amorphous SiO$_2$ with 4.1 OH/nm², reaction [C11H19O2]* + RuO4 → [C11H19O2]O2RuO2* at a full inhibitor layer of 2,2,6,6-tetramethyl-3,5-heptanedione (enol) (bound by Hthd + OH* → C11H19O2* + H2O; 1.4 per nm²), less one molecule per cell,, 1.45 nm² cell, gas at 10 Pa | transition-state theory on r2SCAN+rVV10 (remark: not checked against measurements; an unconfirmed saddle; one patch of a glass that a learned potential made; other bonds change too; the product can fall back, so it assumes a further step that takes 1 s; the slab has a lower form; with estimated vibrations) | log10 of the net turnover frequency in s⁻¹ at 150 °C, neglecting competing reactions 1.9 | log10 of the net turnover frequency in s⁻¹ at 250 °C, neglecting competing reactions 1.2 | log10 of the net turnover frequency in s⁻¹ at 350 °C, neglecting competing reactions -0.7